Calculated properties

Crystal	Space group	System	Functional	Remark	Change in the relaxed work of separation per Sn atom (its segregation energy from the crystal to the new surface, negative if it embrittles) [eV]	Relative change in the relaxed work of separation (from the pure crystal's) [%]	Relaxed work of separation (both faces together) [J/m²]
Ge	Fd-3m	(111) cleavage with Sn replacing Ge atoms at the fracture plane, Sn coverage 1.79 atoms nm⁻² or 1 per 4 primitive 1×1 cells, no net cell charge, cleavage through a 2.46 Å interlayer gap	r2SCAN+rVV10 on r2SCAN geometries	not checked against measurements; less certain, as the guest may lift the face's reconstruction	-0.42	-4.6	2.47